Calculated properties

trigonal Ca1 Mn2 P2 (P3̄m1, no. 164), [0001] axis strained uniaxially by -0.75% | r²SCAN | lowest optical phonon frequency at Γ (imaginary shown as negative): 134.0 cm^-1
cubic Al1 Co1 Mn2 (F4̄3m, no. 216), [001] axis strained by +1%, remaining dimensions unchanged | r²SCAN | lowest optical phonon frequency at Γ (imaginary shown as negative): 164.5 cm^-1
L12 FePt3 (Pm-3m), +1.6% biaxial strain in the (001) plane, other dimensions held | GGA-PBEsol (remark: not the ground state) | lowest optical phonon frequency at Γ (imaginary shown as negative): 97.29 cm^-1
monoclinic Ba4 Cl4 I1 Sb1 (Cm, no. 8), [010] axis strained uniaxially by +1.5% | r²SCAN | lowest optical phonon frequency at Γ (imaginary shown as negative): 37.86 cm^-1 | mean high-frequency relative permittivity: 3.845 | directionally averaged long-wavelength refractive index: 1.961